DFT results

compound & space group & functional & heat of formation [eV atom⁻¹] & expt. \\
\hline
N₂OTi₂ & P1, No. 1 & DFT (r2SCAN) & -2.13 & - \\
BaF₂FeO₄P & P2₁/c, No. 14 & r²SCAN+U & -2.92 & - \\
Sr-In-Pb compound Sr₃In₄Pb & Cmcm, No. 63 & DFT (r2SCAN) & -0.63 & - \\
AsMg₂P₃Sn₂ & C2, No. 5 & r²SCAN+rVV10 & -0.40 & - \\
palladium telluride (Pd₇Te) & Fm3̄m, No. 225 & r²SCAN+rVV10 & -0.12 & - \\
scandium selenide (Sc₅Se₆) & C2/m, No. 12 & DFT (r2SCAN) & -1.94 & - \\
CaAu2Si2 & I4/mmm & DFT (r2SCAN) & -0.51 & - \\
hexagonal lithium peroxide & P6₃/mmc, No. 194 & HSEsol & -1.48 & formation enthalpy -151.2 kcal/mol, or -1.639 eV/atom (298 K) \\
PbSe2 & P63mc & optB86b-vdW & -0.09 & - \\
BGe₂Ir₃Sc₃ & P6̄2m, No. 189 & DFT (r2SCAN) & -0.98 & - \\
Ca-Mg-Zn compound CaMg₄Zn & Pmma, No. 51 & DFT (PBEsol) & -0.10 & - \\
La-Co-Ru compound La₁₂Co₅Ru & C2/m, No. 12 & r²SCAN+rVV10 & 0.04 & - \\
rubidium vanadium oxide (Rb₂VO₃) & Cmce, No. 64 & r²SCANh & -2.32 & - \\
Sc6CoRu5 & Immm & DFT (r2SCAN) & -0.52 & - \\
magnesium zirconium nitride (MgZrN₂) & I4₁/amd, No. 141 & DFT (r2SCAN) & -1.61 & - \\
strontium copper zirconium selenide (Sr₂Cu₂ZrSe₅) & C2/m, No. 12 & DFT (r2SCAN) & -1.48 & - \\